Simulation summary

We ran AMSET (r²SCAN's bands fitted to HSE06's, without spin-orbit coupling) on Zn5MgO6 in Cm, No. 8 (temperature: 300, bands: hse06, carriers: electrons, doping: 19) and found that its share of polar phonons in the pure crystal's scattering of electrons at 300 K is 65 %, its rate at which polar phonons scatter electrons in the pure crystal at 300 K is 18.5 per ps, its Seebeck coefficient with 10¹⁹ electrons per cm³ at 300 K by AMSET is -130 μV/K and its ratio of the best axis's peak power factor with electrons at 300 K by AMSET to the worst axis's at that doping is 1.1.